First-principles data

1. SnY₄La₄Ge₃N₂ (space group Amm2): MACE-MPA-0 (machine-learned potential) compression modulus 63 GPa
2. CuAlBr4 (space group I-4), on the lattice of CuGaBr4: r2SCAN compression modulus 10 GPa